Calculated properties

formula & space group & theory & Li atoms taken up per formula unit \\
\hline
AlCu2Nd & P63/mmc & the filling of voids (a learned potential's choice of filling) & 1 \\